DFT results

Crystal  Case  Method  Remark  Net s spin on the atom (in its PAW sphere) [electrons]  Net p spin on the atom (in its PAW sphere) [electrons]  Net d spin on the atom (in its PAW sphere) [electrons]
amorphous InGaZnO4  In atom (neighbours O at 2.08, 2.09, 2.14, 2.25, 2.30 and 2.47 Å; nearest metal Zn at 3.19 Å; 5.2 Å from the defect) at an O vacancy (charge +1; the missing O was bonded to 2 In, 1 Ga and 1 Zn; nearest metals Ga at 1.7 Å, In at 2.4 Å, Zn at 2.6 Å, In at 2.8 Å and Zn at 3.2 Å)  r2SCAN  a learned potential made the glass; this form is never the stable one in HSE06  0.002  0.001  0.000